DFT results

[r2SCAN] Co₈ZrMg₃ in R3m, #160: mean Bader charge (Mg) = 1.57 e, mean Bader charge (Zr) = 1.42 e, mean Bader charge (Co) = -0.77 e
[r2SCAN] MnNi5Zn4 in P4/mmm: field gradient Vzz (Mn) = 1.28 ×10²¹ V/m², field gradient's asymmetry (Mn) = 0.00, quadrupole coupling size (Mn) = 10.2 MHz, highest NQR line (Mn) = 3.06 MHz
[HSE06] NaNiCl4 in P-1: computed band gap = 1.21 eV
[r2SCAN] AuAgHf₄N₂ in Amm2, #38: width of hyperbolic range = 0.00 eV, mean interband ε2 from 800 to 2500 nm = 30
[r2SCAN] Pd₄Y₃Ge₄ in Immm, #71: wavelength (dip in reflectance) = 480 nm, reflectance (dip in reflectance) = 33 %
[HSE06] P₂Se in P2₁/m, #11: computed least direct gap = 0.87 eV, computed band gap with spin-orbit coupling = 0.64 eV
[r2SCAN+U] Pu₆PaO₁₂ in R3̄, #148: states at the Fermi level = 0.63 per eV per atom
[r2SCAN+rVV10] SrAgRbCl₄ in P2₁/m, #11: mean electron mass = 0.47 m_e
[r2SCAN+rVV10] C₁₈H₁₇F₃N₂ in P1̄, #2: mean Bader charge (C) = 0.14 e, mean Bader charge (H) = 0.06 e, mean Bader charge (N) = -0.73 e, mean Bader charge (F) = -0.68 e
[r2SCAN] Eu(SCN)2 in C2/c: nearest neighbours (C–N) = 1.18 Å, nearest neighbours (C–S) = 1.62 Å, nearest neighbours (Eu–N) = 2.63 Å
[r2SCAN] NiSrGe in Pnma, #62: mean Bader charge (Sr) = 1.37 e, mean Bader charge (Ni) = -0.53 e, mean Bader charge (Ge) = -0.83 e
[r2SCAN] SrPt5Ge3 in Cmcm: mean Bader charge (Sr) = 1.50 e, mean Bader charge (Pt) = -0.63 e, mean Bader charge (Ge) = 0.55 e
[r2SCAN] ZnRh₂Y in P4/mmm, #123: interband ε2 (3 eV) = 16, interband ε2 (5 eV) = 12
[r2SCAN shifted to the HSE06 gap] Ga₂InBa₃O₈ in C2/m, #12: refractive index at 589 nm (along b) = 1.88, refractive index at 589 nm (at 6° from c) = 1.97, refractive index at 589 nm (nearly perpendicular to the bc plane) = 2.21
[r2SCAN] Sn₄Pd₃Ca₂ in Cmce, #64: interband ε2 (3 eV) = 7.6, interband ε2 (5 eV) = 6.9
[r2SCAN] IrGaO₄ in I4₁md, #109: bulk modulus = 241 GPa
[r2SCAN] Sr2HfSnO6 in P21/c: nearest neighbours (Sn–O) = 2.06 Å, nearest neighbours (Hf–O) = 2.07 Å, nearest neighbours (Sr–O) = 2.54 Å
[r2SCAN+rVV10] VFr₂Se₃ in Cmcm, #63: mean Bader charge (Fr) = 0.80 e, mean Bader charge (V) = 1.44 e, mean Bader charge (Se) = -1.01 e
[r2SCAN+rVV10] PuI₃ in Cmcm, #63: electron mass (along a) = 5.1 m_e, electron mass (along c) = 8.9 m_e
[r2SCAN] U₂MgCa₃N₆ in C2/m, #12: mean electron mass = 1.30 m_e
[r2SCAN] BaSr4Au in C2/c: energy of formation = -0.30 eV/atom
[r2SCAN+rVV10] PuK₈O₆ in R3̄, #148: net moment = 0.13 μB/atom
[r2SCAN+U] CePbKBr₆ in P3̄1c, #163: electrons per atom (filled shells, Ce 4f) = 1.2, band centre from the valence band top (filled shells, Ce 4f) = -0.16 eV, electrons per atom (filled shells, Br 4p) = 5.4, band centre from the valence band top (filled shells, Br 4p) = -2.26 eV
[r2SCAN+U shifted to the HSE06 gap] WPaFe₂O₈ in I4̄m2, #119: refractive index at 589 nm (across c) = 2.43, refractive index at 589 nm (along c) = 2.48
[HSE06] GdLiRb₂I₆ in Fm3̄m, #225: computed band gap = 3.77 eV
[r2SCAN+U] CrCs₂H₄F₁₀ in P2₁/c, #14: magnetisation = 0.094 T
[r2SCAN] Al₃Zn₂NiHf₃ in P6̄2m, #189: states at Fermi level with spin-orbit coupling = 0.32 per eV per atom, cohesive energy with spin-orbit coupling = 4.57 eV/atom
[r2SCAN+rVV10] InMnCuSe₃ in Cm, #8: gap slope with pressure = 59.0 meV/GPa, computed gap slope with log volume = -3.57 eV, computed least direct gap slope with log volume = -3.57 eV, log moment slope with log volume = 0.17, hydrostatic bulk modulus = 60.6 GPa
[r2SCAN] NaGdSe₂O₈ in P1̄, #2: net moment = 0.58 μB/atom
[r2SCAN+rVV10] C15H12ClN3O in P-1: distance to the next valence band = 0.01 eV
[r2SCAN+U] Cr₃Co₃Sb₂O₁₆ in P1, #1: volume = 10.7 Å³/atom
[r2SCAN] Ag₃PtSr₄ in Pmm2, #25: interband ε2 (3 eV) = 5.7, interband ε2 (5 eV) = 2.8